Simulation summary

According to DFT (r2SCAN), 3R-calcium disilicide has a formation energy of -0.43 eV per atom. In the lab, CaSi2 (C12, R-3m) shows a formation enthalpy of -151 kJ/mol (298 K).